{"compound": "monoclinic Hf₂Ta₂Se₂TeS₅", "space_group": "Cm, No. 8", "method": "r2SCAN", "remark": "doubtful: it includes the strain energy of another functional's geometry", "energy relative to the composition-weighted average of HfTaSeTe₃ and HfTaSeS₃ in their Pm forms [meV/atom]": 12.69}
{"compound": "gamma-dinickel orthosilicate", "system": "Ir atom occupying a Si lattice site, site fraction 1/4", "method": "HSE06", "ΔE_sub [eV]": 9.29}